formula  case  functional  remark  energy of formation from CH4(g), H2O(g) and H2(g) [eV]  change in adsorbate binding energy from the clean surface (positive = weakened, negative = strengthened) [eV]
CH2OH on Ir(111) with 13.6 preadsorbed F atoms per nm²  1.03 nm² cell  rev-vdW-DF2  this method missed its lab check on clean surfaces  -0.34  -1.09